Simulation summary

r2SCAN+rVV10 run on SiH3(NEt2) adsorbed on bare Mo(110), molecularly adsorbed at 0.89 per nm² (remark: at best metastable, as a reacted form is lower in r2SCAN+rVV10) finished: shortest bond from adsorbate Si to surface Mo = 2.54 Å, shortest bond from adsorbate N to surface Mo = 2.33 Å, shortest bond from adsorbate H to surface Mo = 1.81 Å, largest change in Si-H bond length on adsorption = 0.227 Å, largest change in Si-N bond length on adsorption = 0.129 Å, largest change in C-N bond length on adsorption = 0.029 Å
rev-vdW-DF2 run on cyclo[CH(SiCl)CHCHCHCH] adsorbed on Si-terminated Mo3Si(110) finished: shortest bond from adsorbate Si to surface Mo = 2.43 Å, shortest bond from adsorbate Si to surface Si = 2.56 Å, shortest bond from adsorbate C to surface Mo = 2.20 Å, shortest bond from adsorbate C to surface Si = 1.95 Å, Cl-Si bond length within the adsorbate = 2.10 Å, Si-C bond length within the adsorbate = 1.92 Å
rev-vdW-DF2 run on SiH4 on Si-terminated Mo5Si3(110) (remark: some starts fell apart, so it may be short-lived) finished: shortest bond from adsorbate Si to surface Mo = 2.57 Å, shortest bond from adsorbate H to surface Mo = 1.80 Å, longest Si-H bond length within the adsorbate = 1.70 Å